H-terminated Si(111) (one H per surface Si atom), etch step (*Si)SiCl3 + H2O(g) → *SiH + SiCl3(OH)(g) (H2O breaking the last Si-Si back bond), 1.15 nm² cell by r2SCAN+rVV10 -> length of the new Si-H bond in the product 1.49 Å